Simulation summary

PBEsol on HSE06 geometries run on zinc blende gallium monoarsenide, defect pair of nitrogen on the arsenic site and a hydrogen interstitial (N(As)–Hᵢ), charge 0, spin 1/2, about C3v symmetry, nucleus: As with 4 Ga at 2.43 to 2.45 Å, 2.43 Å from the atom with the most spin, mean of 3 alike (remark: the isotropic part lacks core polarization; in a test radical the isotropic part was over 25% off the all-electron value) finished: isotropic ⁷⁵As hyperfine coupling a = 52.3 MHz, axial ⁷⁵As hyperfine coupling b (A∥ = a + 2b) = 13.2 MHz